[HISS] Cs4Cu3Ag (Pmm2), +2% biaxial strain in the (001) plane: atomic volume = 44.1 Å³ per atom